DFT results

gas-phase reaction Zr(CF3)(NMe2)3 → Zr(CF3)(NMe2)2 + NMe2 | ωB97M(2)//PBE0-D3(BJ) (remark: not checked against measurements; a species has a lower, rearranged form) | bond strength as the dissociation enthalpy at T = 298 K 389.4 kJ mol⁻¹